First-principles data

Formula; Case; Functional; Remark; Spin polarization near EF [%]; max. atomic spin moment ms [Bohr magnetons]
VSnSe4; sheet; r²SCAN; doubtful; 64.59; 1.265